Computed values

We ran HSE12s on the (101) surface of Au4 Ca5 In1 (P4/mmm) (10.5 Å thin film) and found that its calculated band-gap energy is 0.00 eV.
We ran HSE06 hybrid DFT on the (001) surface of Ca1 Co1 Ga4 (Pmma) (20.3 Å thin film) and found that its calculated band-gap energy is 0.00 eV.
We ran HISS on BaSbAs (P21/m) and found that its calculated band-gap energy is 0.00 eV.
We ran HSE06 hybrid DFT on Cu2 Li1 S1 Se3 Ta1 (Cm) and found that its calculated band-gap energy is 2.55 eV.
When a 2D sheet of Hf1 S3 Se3 Sn2 (R3) (3 ML) is calculated with r2SCAN+D3(BJ)-ATM, the calculated band-gap energy is 0.52 eV.
We ran r2SCAN meta-GGA on the (11-20) surface of KNaHg2Br6 (R-3) (14.2 Å film) and found that its calculated band-gap energy is 2.89 eV.
When Lu2 Pd6 Sc3 Y1 (Immm) is calculated with HSE12s, the calculated band-gap energy is 0.00 eV.
When InGa2N3 (Pmn21) is calculated with HSE06 hybrid DFT, the calculated band-gap energy is 1.73 eV.
When a (010) film of Y2PtGa2 (about 8 Å thick (on the ordered crystal's own axes), with Ge for the outermost Ga) is calculated with HISS, the calculated band-gap energy is 0.00 eV.
We ran HSE06 hybrid DFT on Cu1 Mg3 O4 (Pm-3m) and found that its calculated band-gap energy is 0.00 eV.
When a 2D sheet of ordered InTe0.25Se0.375S0.375 (Cm) (2 ML) is calculated with HSE06+D3(BJ), the calculated band-gap energy is 1.67 eV.
We ran HSE06 hybrid DFT on the (100) surface of Ca1 Cu1 Ga2 Pt1 (P4/nmm) (4.3 Å thin film) and found that its calculated band-gap energy is 0.00 eV.